First-principles data

compound & theory & remark & result \\
\hline
cubic Pt(100) deposited on orthorhombic Ni$_2$Si(101), coincidence cell 4 & r²SCAN+rVV10 & - & work of separation 4.52 J/m²; shortest distance across 2.26 Å; contact potential 0.796 eV \\
cubic Ag(111) deposited on orthorhombic As$_2$O$_5$(101) & r²SCAN+rVV10 & - & shortest distance across 2.26 Å; interface dipole -1.24 eV \\
hexagonal ZnO(11-20)/tetragonal SrWO$_4$(001) heterojunction & r²SCAN+rVV10 with HSE06 band edges & - & valence offset (film less substrate) 1.20 eV; conduction offset (film less substrate) -2.23 eV \\
trigonal Li$_2$CeP$_2$(0001) deposited on rhombohedral Sb$_2$Te$_3$(0001) & r²SCAN+rVV10 & - & work of separation 0.415 J/m²; shortest distance across 3.26 Å; interface dipole -0.809 eV \\
TiSi$_2$(010) [Cmcm] deposited on orthorhombic Mg$_2$SiO$_4$(100) & r²SCAN+rVV10 & this method failed a lab check: work of separation & work of separation 1.04 J/m² \\
Fm-3m Ni(110) on Pnma SrY2O4(001) & r²SCAN+rVV10 & this method failed a lab check: work of separation & work of separation 1.61 J/m² \\
orthorhombic Cu$_3$Sn(001) deposited on trigonal TiTe$_2$(0001) & r²SCAN+rVV10 & - & work of separation 0.502 J/m²; shortest distance across 2.76 Å; contact potential -0.354 eV \\
cubic CoSi(100) deposited on tetragonal IrO$_2$(110) & r²SCAN+rVV10 & - & work of separation 2.71 J/m²; shortest distance across 1.67 Å; contact potential -1.42 eV \\